RuBi2O7 (P4mm) / r2SCAN+rVV10 / atomic volume 17.4 Å³/atom
Ba3FeWN5 (Cmc21) / r²SCAN / largest atom-resolved magnetic moment 3.10 μ_B / magnetic polarization J 0.00 T / energy advantage of parallel spin alignment over the best alternative arrangement -579 meV per magnetic atom
Cr3TbCa2Te4 (P4mm) / r²SCAN (remark: 4f moments left out; the magnetic order is undecided) / magnetic moment 0.50 μ_B/atom
ordered Hg0.5Zn0.5Se (I-42d) / HSE / calculated E_g 0.96 eV